Simulation summary

Formula  Space group  Case  Theory  Remark  Result  expt.
β-La  -  -  PBEsol  -  density of electronic states g(E) within roughly 0.2 eV on either side of the Fermi level 1.766 states/eV per atom; average Fermi velocity 4.536 10⁵ m/s; arithmetic mean of the Voigt and Reuss shear moduli 17.42 GPa; Hill Young's modulus EH 42.88 GPa; c11 42.62 GPa; c12 18.53 GPa  C11 = 34.5 GPa (fcc, single crystal, 298 K, metastable fcc phase), C12 = 20.4 GPa (fcc, single crystal, 298 K, metastable fcc phase); La (P63/mmc): Young's modulus = 39 GPa (298 K); La (α, P63/mmc): shear modulus = 14.3 GPa (298 K)
LaRhSi3  I4mm  keeping the LaRhGe3 lattice  PBE  -  density of electronic states g(E) within roughly 0.2 eV on either side of the Fermi level 0.378 states/eV per atom  -
ZrWC  P3m1  -  WC  -  density of electronic states g(E) within roughly 0.2 eV on either side of the Fermi level 0.562 states/eV per atom; average Fermi velocity 2.112 10⁵ m/s  -
cubic LuH2  -  -  r2SCAN  -  density of electronic states g(E) within roughly 0.2 eV on either side of the Fermi level 0.181 states/eV per atom; average Fermi velocity 7.694 10⁵ m/s; orientationally averaged unscreened plasma frequency 5.266 eV; directionally averaged resistivity–mean free path product 13.93 10⁻¹⁶ Ω m²  -
CdSe  Fm-3m  -  PBEsol  doubtful  density of electronic states g(E) within roughly 0.2 eV on either side of the Fermi level 0.203 states/eV per atom  -
MoCu  P4/nmm  -  PBEsol  -  density of electronic states g(E) within roughly 0.2 eV on either side of the Fermi level 0.588 states/eV per atom; average Fermi velocity 4.027 10⁵ m/s  -
A15 V3Si  -  keeping the V3Co lattice  PBEsol  -  density of electronic states g(E) within roughly 0.2 eV on either side of the Fermi level 1.446 states/eV per atom  -
MgCu2  P6/mmm  -  PBE+D3(BJ)  -  density of electronic states g(E) within roughly 0.2 eV on either side of the Fermi level 0.337 states/eV per atom; average Fermi velocity 10.28 10⁵ m/s  -